DFT results

Q: What does r²SCAN+rVV10 give for C5H5AgN2O2 (space group P21/c)?
A: The hole density-of-states effective mass is 8.4 m0, the effective density of states in the valence band at 300 K is 6.1e+20 cm⁻³ and the energy separation between the two highest valence bands is 0.00 eV.

Q: What does r²SCAN+rVV10 give for SrThBr6 (space group Pmma)?
A: The hole density-of-states effective mass is 2.9 m0, the effective density of states in the valence band at 300 K is 1.2e+20 cm⁻³ and the energy separation between the two highest valence bands is 0.00 eV.

Task: estimate the r²SCAN+U+rVV10 result for CdCl4V (space group C2/m).
Answer: hole density-of-states effective mass 20 m0, effective density of states in the valence band at 300 K 2.2e+21 cm⁻³ and separation of the two highest valence bands in the VBM spin channel 0.00 eV

Q: What does r²SCAN+rVV10 give for TiS2I2 (space group C2/m)?
A: The hole density-of-states effective mass is 4.1 m0, the effective density of states in the valence band at 300 K is 2.1e+20 cm⁻³ and the energy separation between the two highest valence bands is 0.01 eV.